{"formula": "Hf2SnC MAX phase", "xc": "r2SCAN, intrinsic part, bands filled at 300 K", "r2SCAN spin Hall conductivity with spin polarization parallel to the spin current [ħ/e S/cm]": 180, "intrinsic spin Hall conductivity calculated with r²SCAN [ħ/e S/cm]": -395}
{"formula": "Ra2Si", "sg": "Pnma", "xc": "DFT-HSE06", "cell volume per atom [Å3/atom]": 42.3}
{"formula": "ThSc2Co9", "sg": "R-3m", "xc": "r2SCAN+DMFT at 600 K with a fixed double counting", "remark": "with mostly assumed scattering", "electronic contribution to the thermal conductivity of the paramagnetic phase at 600 K (DMFT) [W/m·K]": 17.6}
{"formula": "Tb4RuTe(001) surface", "sg": "Pnma", "xc": "DFT-r2SCAN", "vacuum work function [eV]": 3.04}
{"formula": "In2Ga4O9", "sg": "P-3c1", "xc": "Boltzmann equation in r2SCAN", "relative coherence contribution to the lattice thermal conductivity at 300 K (BTE, r2SCAN) [%]": 10.00, "κph anisotropy ratio (max/min, 300 K, r2SCAN-BTE)": 1.37, "smallest principal value of the lattice thermal conductivity tensor at 300 K from the Boltzmann transport equation with r²SCAN [W/m·K]": 6.34, "⟨Γ/ω⟩ (phonon BTE, r2SCAN, 300 K) [%]": 2.30, "average lattice thermal conductivity at 300 K from the Boltzmann transport equation with r2SCAN [W/m·K]": 7.12}
{"formula": "MoB3(10-12) surface", "sg": "R-3m", "xc": "DFT-r2SCAN", "vacuum work function [eV]": 5.07}
{"formula": "NdMg4Ga2", "sg": "P42/mnm", "case": "(301) surface", "xc": "DFT-r2SCAN", "surface formation energy [J/m^2]": 0.92}
{"formula": "CuBC4N4", "sg": "P-43m", "case": "(221) surface", "xc": "r2SCAN+rVV10", "remark": "perhaps lowered by a distortion", "surface formation energy [J/m^2]": 0.44}
{"formula": "Ti3SiO", "sg": "Cmcm", "xc": "DFT-r2SCAN", "E_f [eV/atom]": -1.60}
{"formula": "Li2HfS3(131) surface", "sg": "C2/m", "xc": "DFT-r2SCAN", "surface formation energy [J/m^2]": 0.51}
{"formula": "Pd3Zn", "sg": "I4/mmm", "xc": "DFT-r2SCAN", "theoretical density [g/cm3]": 10.99, "E_compound − E_competing phases [meV/atom]": 24, "E_coh [eV/atom]": 3.78, "DOS at the Fermi level [per eV per atom]": 0.56}
{"formula": "Ti3Rh2In3", "sg": "P-62m", "case": "spin-orbit: if heavy", "xc": "phonons alone in r2SCAN, at 300 K", "phonon contribution to the electrical resistivity at 300 K [μΩ cm]": 55.55, "r2SCAN electron mean free path at 300 K, including any spin-orbit correction [nm]": 5.7}
{"formula": "GeSiTe3", "sg": "P-1", "xc": "r2SCAN+rVV10", "bulk modulus B [GPa]": 12}
{"formula": "AlGeSe", "sg": "R-3m", "xc": "DFT-HSE06", "theoretical direct gap Eg^dir [eV]": 1.41}
{"formula": "SiSe2", "sg": "Fdd2", "case": "gap: HSE06, wavelength: 589, thickness: 500", "xc": "an independent-particle absorption spectrum (r2SCAN, shifted to HSE06's gap)", "theoretical absorption onset relative to the band gap [eV]": 0.19, "n at 589 nm": 2.55, "589 nm birefringence": 0.095}
{"formula": "tetragonal Y2Ge2O7", "xc": "DFT-r2SCAN", "remark": "without LO-TO splitting", "maximum zone-center phonon frequency (no LO-TO splitting) [cm⁻¹]": 887}
{"formula": "D019 Ti3In(20-21) surface", "sg": "P6_3/mmc", "xc": "DFT-r2SCAN", "surface formation energy [J/m^2]": 1.84}
{"formula": "Sr2Mn2O5", "sg": "Pbam", "xc": "DFT-HSE06", "mean free path above which phonons carry half of the heat at 300 K (Boltzmann transport, HSE06) [nm]": 18.3, "relative weight of the four-phonon channel in the scattering of phonons that carry heat, from HSE06-based Boltzmann transport at 300 K [%]": 7.8}
{"formula": "GeTe", "sg": "Pnma", "xc": "HSE06, on the structure from r2SCAN+rVV10, of the electrons alone, at long wavelengths", "HSE06 birefringence": 0.973, "n_HSE06": 4.105, "lab value": "GeTe (R3m): refractive index 6"}
{"formula": "SrTa2O6", "sg": "Pnma", "xc": "DFT-r2SCAN", "E_f [eV/atom]": -3.30}
{"formula": "YZnAsO(103) surface", "sg": "P4/nmm", "xc": "r2SCAN+rVV10", "remark": "may be polar", "surface formation energy [J/m^2]": 1.12}
{"formula": "CuHg2GaS4", "sg": "I-4", "xc": "r2SCANh", "E_f [eV/atom]": -0.49}
{"formula": "SrPtZn3Ge", "sg": "P-6m2", "xc": "DFT-r2SCAN", "spin polarization of the current (negative for minority spin) [%]": 0.00, "minimum plasma frequency over all directions [eV]": 3.94, "maximum directional plasma frequency ωp,max [eV]": 5.81, "ρλ [10⁻¹⁶ Ω m²]": 15.9, "minimum ρλ over the transport axes [10⁻¹⁶ Ω m²]": 11.2, "(ρλ)_max (worst axis) [10⁻¹⁶ Ω m²]": 20.1}
{"formula": "Mn4Co5Ga(10-14) surface", "sg": "R-3m", "xc": "DFT-r2SCAN", "vacuum work function [eV]": 4.07}
{"formula": "Sc2Zr", "sg": "C2/m", "xc": "DFT-r2SCAN", "E_f [eV/atom]": 0.00}
{"formula": "CaZn(AsO4)(OH)", "sg": "P2_12_12_1", "xc": "DD-RSH-CAM with spin-orbit coupling", "theoretical band gap [eV]": 7.09}
{"formula": "SbTe2", "sg": "P-3m1", "xc": "DFT-r2SCAN", "Fermi velocity (RMS average) [10⁵ m/s]": 10.87, "Drude plasma frequency for E ∥ a [eV]": 7.08, "plasma frequency ωp along b [eV]": 7.08, "ωp (E ∥ c) [eV]": 8.31}
{"formula": "Y2Pd2Al", "sg": "C2/c", "xc": "DFT-r2SCAN", "r2SCAN electron-phonon resistivity at 300 K in the lowest-resistivity direction [μΩ cm]": 36.30}
{"formula": "Ti5CuBi3", "sg": "P6_3/mcm", "xc": "DFT-r2SCAN", "Fermi velocity (RMS average) [10⁵ m/s]": 2.92, "Drude plasma frequency for E ∥ a [eV]": 2.14, "plasma frequency ωp along b [eV]": 2.14, "ωp (E ∥ c) [eV]": 3.08}
{"formula": "InO", "sg": "I4/mmm", "xc": "r2SCANh", "theoretical direct gap Eg^dir [eV]": 1.71, "theoretical band gap with SOC [eV]": 1.72, "theoretical density [g/cm3]": 6.02, "E_compound − E_competing phases [meV/atom]": -8}
{"formula": "Y2GeTe4", "sg": "C2/m", "xc": "r2SCAN+rVV10", "theoretical density [g/cm3]": 5.54, "E_compound − E_competing phases [meV/atom]": 72, "E_coh [eV/atom]": 4.40}
{"formula": "MgCu4Sn", "sg": "F-43m", "xc": "DFT-r2SCAN", "middle principal plasma frequency normalised by the highest": 1, "solar absorptance αs (flat surface) [%]": 33, "luminous transmittance in daylight (10 nm film) [%]": 14, "negative of the ratio of the real to the imaginary part of the permittivity at 633 nm": 0.72, "reflectance at 633 nm [%]": 76, "polarization-dependent reflectance difference (633 nm) [points]": 0}